DFT results

## trigonal platinum disulfide in P-3m1
PBE+D3(BJ) results
formation energy from the elements: -0.46 eV/atom
measured: formation enthalpy = -108.8 kJ/mol

## ZrVP in Pnma
revPBE results
remark: doubtful: it includes the strain energy of another functional's geometry
formation energy from the elements: -1.10 eV/atom

## orthorhombic PbSi2Ge3 in Imm2
AM05 results
remark: doubtful: it includes the strain energy of another functional's geometry
formation energy from the elements: 0.14 eV/atom

## B19 IrMo in Pmma
r2SCAN meta-GGA results
formation energy from the elements: -0.35 eV/atom

## monoclinic ordered AlP0.5As0.5 in Pm
LAK results
remark: doubtful: it includes the strain energy of another functional's geometry
formation energy from the elements: -0.66 eV/atom

## K2ClBr in R-3m
PBE+D3(BJ) results
remark: doubtful: it includes the strain energy of another functional's geometry
formation energy from the elements: -2.05 eV/atom

## thortveitite-type scandium disilicate
GGA-PBE results
formation energy from the elements: -3.17 eV/atom

## orthorhombic NiCoGe2 in Pmc2_1
GGA-PBE results
formation energy from the elements: -0.28 eV/atom